crystal & system & functional & remark & energy of adsorption on the initially bare film, per HCl (negative when energetically favoured) [eV] \\
\hline
Pca2_1 Hf0.5Zr0.5O2 (100) slab in vacuum (6 cation layers) & 1 HCl adsorbed for every 26 Å² of each face, alternately stacked Hf and Zr planes, polar direction parallel to c & r²SCAN on r²SCAN+rVV10 geometries & not checked against measurements; the bare film is only metastable & -1.513 \\